Calculated properties

PET-OMat-S (machine-learned potential) gives ordered Hg0.5Zn0.5Te in P3m1 a formation energy of -0.29 eV per atom. SCC-DFTB (tight binding) gives hexagonal diamond silicon (+3.6% biaxial strain in the (0001) plane, other dimensions held) a lowest optical phonon at the zone centre (negative if imaginary) of 130.0 cm⁻¹.